Calculated properties

When Hf at infinite dilution in A15 niobium-germanium is calculated with DFT-r2SCAN, the Nb-site substitutional solution enthalpy of Hf is 0.25 eV, the solution energy of Hf on the Nb site at saturation is 0.80 eV and the misfit volume of substitutional hafnium on the niobium sublattice is 3.5 Å³.